According to r2SCAN+rVV10, F-43m ScAuSn(100) on Fm-3m PbTe(100) has a work of interfacial separation of 1.32 J m⁻², a minimum interfacial distance of 2.94 Å and an interfacial dipole of 0.365 eV.

According to r2SCAN meta-GGA, MgAl3 (space group Pm-3m) has an atomic volume of 17 Å³ per atom.

According to r2SCAN+rVV10 with HSE06 band edges, wurtzite-structured zinc oxide (11−20) covered by ruthenium(0001) has an electron Schottky barrier of 0.262 eV. When Ru on ZnO is measured, the Schottky barrier for electrons is 0.92 eV ((0001) face, organic clean, air exposed; ideality factor 1.0, I-V).

According to HSE06+SOC, In0.125Al0.75Ga0.125As/AlAs0.625Sb0.375 on InP(110) has an Ec(AlAs0.625Sb0.375) - Ec(In0.125Al0.75Ga0.125As) of 0.174 eV, an Ev(In0.125Al0.75Ga0.125As) - Ev(AlAs0.625Sb0.375) of -0.213 eV, a calculated band gap of In0.125Al0.75Ga0.125As of 1.61 eV and a calculated band gap of AlAs0.625Sb0.375 of 1.57 eV.

According to r2SCAN+rVV10, single-layer MoSi2N4/graphite has a work per unit area to rigidly separate the interface of 0.364 J m⁻², an interface distance d of 3.29 Å, a contact work function of 4.31 eV and a vacuum level change (sheet-covered minus bare surface) of 0.145 eV.

At the r2SCAN+rVV10 with HSE06 band edges level, the tetragonal zirconia(100)/cadmium cyanamide (01-12) heterojunction shows an Ev(ZrO2) - Ev(CdCN2) of -1.57 eV and an Ec(ZrO2) - Ec(CdCN2) of 0.528 eV.

At the r2SCAN+rVV10 level, Cu3Au(111) on ZrO2(001) (tetragonal zirconia structure) shows an interface spacing of 2.29 Å.

According to r2SCAN+rVV10, Co (space group Fm-3m) (partner: Cu(001), face: (0 0 1)) has a r2SCAN+rVV10 work of adhesion Wad with Cu(001) of 4.41 J m⁻², a r2SCAN+rVV10 wetting ratio with Cu(001) of 1.077 and an interface energy with Cu(001) (r2SCAN+rVV10) of 0.48 J m⁻².